Computed values

At the HSE level, CsAl(CO3)2 (R-3m, rhombohedral) shows a clamped-ion dielectric permittivity ε(∞) of 2.46, a wavenumber of the lowest optical phonon at the Γ point of -138 1/cm and a highest Γ-point phonon frequency including LO–TO splitting of 1643 1/cm.